compound; space group; theory; result
RhRu; P3̄m1; r2SCAN; "mean Bader basin volume (Ru) 13.3 Å³; mean Bader basin volume (Rh) 14.0 Å³"
RaAcCuTe3; Cmcm; r²SCAN+rVV10; "nearest neighbours (Cu–Te) 2.66 Å; nearest neighbours (Ac–Te) 3.22 Å; nearest neighbours (Ra–Te) 3.57 Å"
TcPaO₅; C2/c; r2SCAN; volume 13.7 Å³/atom
AlGaZn₂Zr₂; P6̄m2; r2SCAN; "interband ε2 (0.5 eV) 16; interband ε2 (0.75 eV) 18; interband ε2 (1 eV) 22; interband ε2 (1.25 eV) 22; interband ε2 (1.5 eV) 20; interband ε2 (2 eV) 19"
Np₃AgRb₄O₁₂; Im3̄m; HSE06; calculated band gap 2.51 eV
Mn₂TaTi; Fm3̄m; r2SCAN; "plasma frequency 5.54 eV; rms Fermi velocity 5.79 ×10⁵ m/s; resistivity times mean free path 10.1 ×10⁻¹⁶ Ω m²; spin polarisation of current -23 %"
Sn₂Cu₄Hf₃; P6̄2m; r2SCAN; "plasma frequency 1.93 eV; rms Fermi velocity 2.59 ×10⁵ m/s; resistivity times mean free path 38.1 ×10⁻¹⁶ Ω m²; lowest plasma frequency 1.79 eV; highest plasma frequency 2.18 eV; resistivity times mean free path along best axis 30.1 ×10⁻¹⁶ Ω m²"
C9H8N2O2S; P21; HSE06; "calculated least direct gap 4.59 eV; calculated band gap with spin-orbit coupling 4.53 eV"
In₆Sr₅Ba; Cmmm; r2SCAN; "nearest neighbours (Sr–In) 3.44 Å; nearest neighbours (Ba–In) 3.62 Å"
Hf₂YB₆; P6/mmm; r2SCAN; resistivity times mean free path along worst axis 17.5 ×10⁻¹⁶ Ω m²
MoSnSr₂O₆; P2₁/c; r2SCAN; "energy above hull 83 meV/atom; cohesive energy 5.46 eV/atom; density 6.17 g/cm³; formation energy with spin-orbit coupling -2.502 eV/atom"
PtCoY₂Si₄; Amm2; r2SCAN; "interband ε2 (0.5 eV) 53; interband ε2 (0.75 eV) 33; interband ε2 (1 eV) 24; interband ε2 (1.25 eV) 18; interband ε2 (1.5 eV) 16; interband ε2 (2 eV) 12"